{"compound": "a-InZnO (In:Zn = 5:1)", "system": "In atom (with a share of the trapped electrons; neighbours O at 2.09, 2.11 and 2.15 Å; nearest metal In at 2.78 Å; 4.36 Å from the defect) at interstitial H (charge -1; as a hydroxyl; nearest metals Zn at 2.2 Å, In at 2.3 Å, In at 2.6 Å, In at 2.8 Å and In at 3.4 Å)", "method": "LAK ΔSCF on r2SCAN geometries", "remark": "not checked against measurements; a learned potential made the glass; it may ionize in a larger cell; metals trap two of the electrons, and in HSE06 such forms are almost never as stable as charge +1; without the cell's charged background, about 0.2 eV higher per unit of positive charge", "ΔEB(In 3d) with respect to the pristine-film In average [eV]": -0.56}
{"compound": "amorphous 2:1:2 indium-gallium-zinc oxide", "system": "In atom (with a share of the trapped electrons; neighbours O at 2.14, 2.15, 2.20 and 2.34 Å; nearest metal Ga at 2.69 Å; 1.87 Å from the defect) at an O vacancy with one H 3.2 Å away (charge -1; as H on metal; the missing O was bonded to 1 In, 1 Ga and 2 Zn; the metals nearest to the vacant site are Ga at 1.5 Å, In at 1.9 Å, Zn at 2.2 Å, In at 3.0 Å and In at 3.6 Å)", "method": "r2SCAN ΔSCF", "remark": "not checked against measurements; a learned potential made the glass; metals trap two of the electrons, and in HSE06 such forms are almost never as stable as charge +1; without the cell's charged background, about 0.2 eV higher per unit of positive charge", "ΔEB(In 3d) with respect to the pristine-film In average [eV]": -0.22}
{"compound": "amorphous 2:3:1 indium-gallium-zinc oxide", "system": "In atom (neighbours O at 2.16, 2.20, 2.21, 2.22 and 2.49 Å; H at 1.81 Å; nearest metal Ga at 3.02 Å; 1.81 Å from the defect) at an O vacancy with one H 2.1 Å away (charge -1; as H on metal; the missing O was bonded to 1 In and 2 Ga; the metals nearest to the vacant site are Ga at 1.6 Å, Ga at 1.6 Å, In at 2.3 Å, Ga at 3.5 Å and Ga at 3.8 Å)", "method": "HSE06 ΔSCF on r2SCAN geometries", "remark": "not checked against measurements; a learned potential made the glass; metals trap two of the electrons, and in HSE06 such forms are almost never as stable as charge +1; without the cell's charged background, about 0.2 eV higher per unit of positive charge", "ΔEB(In 3d) with respect to the pristine-film In average [eV]": 0.11}
{"compound": "amorphous In-Ga-Zn oxide (In:Ga:Zn = 2:1:1)", "system": "In atom (with a share of the trapped electrons; neighbours O at 2.17, 2.18, 2.20, 2.37 and 2.37 Å; nearest metal In at 2.86 Å; 2.74 Å from the defect) at interstitial H (charge -1; as a hydroxyl; nearest metals Zn at 2.6 Å, Ga at 2.7 Å, In at 2.7 Å, In at 2.7 Å and Zn at 3.1 Å)", "method": "HSE06 ΔSCF on r2SCAN geometries", "remark": "not checked against measurements; a learned potential made the glass; it may ionize in a larger cell; metals trap two of the electrons, and in HSE06 such forms are almost never as stable as charge +1; without the cell's charged background, about 0.2 eV higher per unit of positive charge", "ΔEB(In 3d) with respect to the pristine-film In average [eV]": -0.37}
{"compound": "low-density amorphous InGaZnO4 (5.53 g/cm³)", "system": "In atom (neighbours O at 2.07, 2.08, 2.09, 2.11 and 2.20 Å; nearest metal In at 2.98 Å; 2.6 Å from the defect) at interstitial H (charge +1; as a hydroxyl; nearest metals In at 2.5 Å, In at 2.6 Å, Ga at 2.9 Å, In at 3.2 Å and In at 3.5 Å)", "method": "HSE06 ΔSCF on r2SCAN geometries", "remark": "not checked against measurements; a learned potential made the glass; without the cell's charged background, about 0.2 eV higher per unit of positive charge", "ΔEB(In 3d) with respect to the pristine-film In average [eV]": 0.52}
{"compound": "amorphous 10:1:1 indium-gallium-zinc oxide", "system": "In atom (with a share of the trapped electrons; neighbours O at 2.07, 2.13 and 2.13 Å; H at 2.34 Å; nearest metal In at 2.97 Å; 1.66 Å from the defect) at an O vacancy with one H 3.6 Å away (charge -1; as H on metal; the missing O was bonded to 3 In and 1 Zn; the metals nearest to the vacant site are In at 1.7 Å, In at 2.0 Å, In at 2.3 Å, In at 3.5 Å and In at 3.9 Å)", "method": "HSE06 ΔSCF on r2SCAN geometries", "remark": "not checked against measurements; a learned potential made the glass; it may ionize in a larger cell; metals trap two of the electrons, and in HSE06 such forms are almost never as stable as charge +1; without the cell's charged background, about 0.2 eV higher per unit of positive charge", "ΔEB(In 3d) with respect to the pristine-film In average [eV]": -0.31}
{"compound": "amorphous In-Zn oxide (In:Zn = 2:1)", "system": "In atom (neighbours O at 2.14, 2.18, 2.19, 2.20, 2.26 and 2.28 Å; nearest metal In at 2.95 Å), defect-free, quenched sample 6", "method": "HSE06 ΔSCF on r2SCAN geometries", "remark": "not checked against measurements; a learned potential made the glass", "ΔEB(In 3d) with respect to the pristine-film In average [eV]": -0.17}
{"compound": "a-InGaO (In:Ga = 3:1)", "system": "In atom (neighbours O at 2.10, 2.20, 2.20, 2.20 and 2.39 Å; H at 1.89 Å; nearest metal In at 3.04 Å; 1.89 Å from the defect) at an O vacancy holding one H (charge +1; as H on metal; the missing O was bonded to 3 In and 1 Ga; nearest metals In at 2.1 Å, In at 2.1 Å, Ga at 2.4 Å, In at 2.6 Å and In at 3.6 Å)", "method": "LAK ΔSCF on r2SCAN geometries", "remark": "not checked against measurements; a learned potential made the glass; without the cell's charged background, about 0.2 eV higher per unit of positive charge", "ΔEB(In 3d) with respect to the pristine-film In average [eV]": 0.34}
{"compound": "amorphous 1:1:2 indium-gallium-zinc oxide", "system": "nearest metal to an H on metal at an O vacancy holding two H (charge 0)", "method": "LAK ΔSCF on r2SCAN geometries", "remark": "not checked against measurements; a learned potential made the glass; some sites include a lasting rearrangement of the glass", "In 3d core-level shift (CLS) averaged over 7 In sites and referenced to the mean In binding energy in the defect-free film [eV]": 0.23, "In 3d XPS binding-energy shift from the element's average in the defect-free film (lowest of 7 sites occupied by In) [eV]": 0.12, "XPS binding-energy shift of In 3d from the indium average in the defect-free film (highest value among 7 sites where the probed atom is In) [eV]": 0.54, "intersite spread in the chemical shift of the In 3d photoelectron binding energy (1σ, restricted to the 7 sites where that atom is In) [eV]": 0.15, "Zn 2p core-level shift (CLS) averaged over 7 Zn sites and referenced to the mean Zn binding energy in the defect-free film [eV]": 0.05, "Zn 2p XPS binding-energy shift from the element's average in the defect-free film (lowest of 7 sites occupied by Zn) [eV]": -0.67}
{"compound": "ZB indium(III) phosphide", "system": "complex formed by a vacant P site and substitutional Mg on the In site, charge +2, atom: In with 3 P at 2.49 to 2.50 Å, 3.1 Å from the defect", "method": "HSE06 ΔSCF on r2SCAN geometries", "remark": "such values missed their lab check, which had only other elements; one k-point can split like atoms by about 0.3 eV", "binding-energy shift of the In 3d photoemission peak from its position in the defect-free material [eV]": 1.14}
{"compound": "amorphous 1:3:2 indium-gallium-zinc oxide", "system": "In atom (with a share of the trapped electrons; neighbours O at 2.09, 2.11 and 2.25 Å; nearest metal Zn at 2.56 Å; 2.18 Å from the defect) at an O vacancy holding one H (charge -1; as H on metal; the missing O was bonded to 2 In, 1 Ga and 1 Zn; nearest metals Ga at 2.1 Å, In at 2.2 Å, Zn at 2.2 Å, In at 2.4 Å and Zn at 3.2 Å)", "method": "LAK ΔSCF on r2SCAN geometries", "remark": "not checked against measurements; a learned potential made the glass; it may ionize in a larger cell; metals trap two of the electrons, and in HSE06 such forms are almost never as stable as charge +1; without the cell's charged background, about 0.2 eV higher per unit of positive charge", "ΔEB(In 3d) with respect to the pristine-film In average [eV]": -0.91}
{"compound": "amorphous In-Ga-Zn oxide (In:Ga:Zn = 3:1:1)", "system": "In atom (neighbours O at 2.15, 2.18, 2.21, 2.23, 2.24 and 2.29 Å; nearest metal Zn at 3.14 Å; 2.35 Å from the defect) at interstitial H (charge +1; as a hydroxyl; nearest metals In at 2.4 Å, Zn at 2.5 Å, Zn at 2.6 Å, In at 2.6 Å and In at 2.6 Å)", "method": "r2SCAN ΔSCF", "remark": "not checked against measurements; a learned potential made the glass; without the cell's charged background, about 0.2 eV higher per unit of positive charge", "ΔEB(In 3d) with respect to the pristine-film In average [eV]": 0.30}
{"compound": "a-SiO2/a-InGaZnO4 stack (model 2)", "system": "In atom (bonded to 5 O at 2.06 to 2.23 Å; 3.0 Å from the defect's centre; 0.3 Å into the amorphous InGaZnO4 from the interface) at an O vacancy with added 2 H (charge +4; 0.2 Å into the amorphous SiO2 from the interface) in a stack", "method": "HSE06 ΔSCF", "remark": "atoms' shifts narrowly missed their lab check; one small model of the interface; atoms move off their sites; the passivant doesn't stay bonded at the defect", "ΔBE (In 3d, same atom, with defect minus without) [eV]": 1.75}
{"compound": "a-InGaO (In:Ga = 2:1)", "system": "In atom (neighbours O at 2.09, 2.14, 2.17, 2.20 and 2.36 Å; H at 1.95 Å; nearest metal Ga at 3.06 Å; 1.95 Å from the defect) at an O vacancy holding one H (charge +1; as H on metal; the missing O was bonded to 4 In; nearest metals In at 2.2 Å, In at 2.2 Å, In at 2.5 Å, In at 2.6 Å and Ga at 3.6 Å)", "method": "LAK ΔSCF on r2SCAN geometries", "remark": "not checked against measurements; a learned potential made the glass; without the cell's charged background, about 0.2 eV higher per unit of positive charge", "ΔEB(In 3d) with respect to the pristine-film In average [eV]": 0.22}
{"compound": "amorphous 1:1:4 indium-gallium-zinc oxide", "system": "In atom (neighbours O at 2.03, 2.15, 2.19 and 2.25 Å; H at 1.78 Å; nearest metal Zn at 3.00 Å; 1.78 Å from the defect) at an O vacancy holding two H (charge 0; as two H on metals; the missing O was bonded to 1 In, 1 Ga and 2 Zn; nearest metals Ga at 1.8 Å, Zn at 2.1 Å, In at 2.4 Å, Zn at 2.6 Å and Ga at 3.3 Å)", "method": "r2SCAN ΔSCF", "remark": "not checked against measurements; a learned potential made the glass", "ΔEB(In 3d) with respect to the pristine-film In average [eV]": 0.13}
{"compound": "a-InZnO (In:Zn = 1:1)", "system": "In atom (neighbours O at 2.06, 2.09, 2.16, 2.17 and 2.31 Å; nearest metal Zn at 3.04 Å), defect-free, quenched sample 5", "method": "HSE06 ΔSCF on r2SCAN geometries", "remark": "not checked against measurements; a learned potential made the glass", "ΔEB(In 3d) with respect to the pristine-film In average [eV]": -0.11}
{"compound": "amorphous In-Zn oxide (In:Zn = 1:2)", "system": "In atom (with a share of the trapped electrons; neighbours O at 2.08, 2.14 and 2.24 Å; nearest metal Zn at 2.46 Å; 3.08 Å from the defect) at an O vacancy holding one H (charge -1; as H on metal; the missing O was bonded to 3 Zn; nearest metals Zn at 1.7 Å, Zn at 1.7 Å, Zn at 2.8 Å, Zn at 3.1 Å and In at 3.1 Å)", "method": "LAK ΔSCF on r2SCAN geometries", "remark": "not checked against measurements; a learned potential made the glass; it may ionize in a larger cell; metals trap two of the electrons, and in HSE06 such forms are almost never as stable as charge +1; includes a lasting rearrangement of the glass; without the cell's charged background, about 0.2 eV higher per unit of positive charge", "ΔEB(In 3d) with respect to the pristine-film In average [eV]": -0.69}
{"compound": "amorphous HfO2 on amorphous InGa3Zn2O8", "system": "In atom (bonded to 6 O at 2.01 to 2.42 Å; 2.7 Å from the defect's centre; 2.6 Å into the amorphous InGa3Zn2O8 from the interface) at an O vacancy with added N (charge +5; 0.3 Å into the amorphous InGa3Zn2O8 from the interface) in a stack", "method": "r2SCAN ΔSCF on HSE06 geometries", "remark": "atoms' shifts narrowly missed their lab check; one small model of the interface; includes a wider rearrangement of the stack; atoms move off their sites", "ΔBE (In 3d, same atom, with defect minus without) [eV]": 0.88}
{"compound": "a-InGaO (In:Ga = 1:5)", "system": "In atom (with a share of the trapped electrons; neighbours O at 2.12, 2.13, 2.13 and 2.51 Å; nearest metal Ga at 2.53 Å; 3.01 Å from the defect) at interstitial H (charge -1; as a hydroxyl; nearest metals Ga at 2.2 Å, Ga at 2.4 Å, In at 2.7 Å, In at 3.0 Å and Ga at 3.2 Å)", "method": "LAK ΔSCF on r2SCAN geometries", "remark": "not checked against measurements; a learned potential made the glass; metals trap two of the electrons, and in HSE06 such forms are almost never as stable as charge +1; includes a lasting rearrangement of the glass; without the cell's charged background, about 0.2 eV higher per unit of positive charge", "ΔEB(In 3d) with respect to the pristine-film In average [eV]": -0.08}
{"compound": "amorphous In2O3", "system": "In atom (neighbours O at 2.08, 2.08, 2.12, 2.18 and 2.18 Å; nearest metal In at 3.24 Å; 2.55 Å from the defect) at interstitial H (charge +1; as a hydroxyl; nearest metals In at 2.5 Å, In at 2.6 Å, In at 2.7 Å, In at 2.8 Å and In at 3.0 Å)", "method": "r2SCAN ΔSCF", "remark": "not checked against measurements; a learned potential made the glass; without the cell's charged background, about 0.2 eV higher per unit of positive charge", "ΔEB(In 3d) with respect to the pristine-film In average [eV]": 0.29}
{"compound": "amorphous 4:2:3 indium-gallium-zinc oxide", "system": "In atom (neighbours O at 2.09, 2.19, 2.20 and 2.30 Å; H at 1.76 Å; nearest metal Ga at 3.18 Å; 1.76 Å from the defect) at an O vacancy holding one H (charge -1; as H on metal; the missing O was bonded to 1 In, 1 Ga and 2 Zn; nearest metals Ga at 1.7 Å, Zn at 1.9 Å, Zn at 1.9 Å, In at 2.6 Å and Ga at 3.2 Å)", "method": "HSE06 ΔSCF on r2SCAN geometries", "remark": "not checked against measurements; a learned potential made the glass; metals trap two of the electrons, and in HSE06 such forms are almost never as stable as charge +1; without the cell's charged background, about 0.2 eV higher per unit of positive charge", "ΔEB(In 3d) with respect to the pristine-film In average [eV]": 0.10}
{"compound": "amorphous 3:1:2 indium-gallium-zinc oxide", "system": "In atom (with a share of the trapped electrons; neighbours O at 2.16, 2.21, 2.25 and 2.43 Å; nearest metal Ga at 2.73 Å; 2.66 Å from the defect) at interstitial H (charge -1; as a hydroxyl; nearest metals Ga at 2.6 Å, In at 2.7 Å, In at 2.7 Å, Zn at 2.8 Å and Zn at 2.8 Å)", "method": "LAK ΔSCF on r2SCAN geometries", "remark": "not checked against measurements; a learned potential made the glass; metals trap two of the electrons, and in HSE06 such forms are almost never as stable as charge +1; includes a lasting rearrangement of the glass; without the cell's charged background, about 0.2 eV higher per unit of positive charge", "ΔEB(In 3d) with respect to the pristine-film In average [eV]": 0.00}
{"compound": "amorphous 4:1:1 indium-gallium-zinc oxide", "system": "In atom (neighbours O at 2.07, 2.15, 2.18 and 2.19 Å; H at 1.82 Å; nearest metal Zn at 2.88 Å; 1.82 Å from the defect) at an O vacancy holding one H (charge -1; as H on metal; the missing O was bonded to 3 In; nearest metals In at 1.4 Å, In at 2.2 Å, In at 2.6 Å, In at 3.6 Å and Ga at 3.8 Å)", "method": "r2SCAN ΔSCF", "remark": "not checked against measurements; a learned potential made the glass; metals trap two of the electrons, and in HSE06 such forms are almost never as stable as charge +1; includes a lasting rearrangement of the glass; without the cell's charged background, about 0.2 eV higher per unit of positive charge", "ΔEB(In 3d) with respect to the pristine-film In average [eV]": -0.15}
{"compound": "amorphous In3GaZn2O8 with an amorphous HfO2 overlayer", "system": "In atom (bonded to 5 O at 2.09 to 2.17 Å; 2.3 Å from the defect's centre; 1.8 Å into the amorphous In3GaZn2O8 from the interface) at an O vacancy (charge +2; 0.4 Å into the amorphous HfO2 from the interface) in a stack", "method": "r2SCAN ΔSCF on HSE06 geometries", "remark": "atoms' shifts narrowly missed their lab check; one small model of the interface; includes a wider rearrangement of the stack; atoms move off their sites", "ΔBE (In 3d, same atom, with defect minus without) [eV]": 0.43}